In₂SnI₄ in C2/m, #12 by HSE06 hybrid DFT -> computed band gap 2.13 eV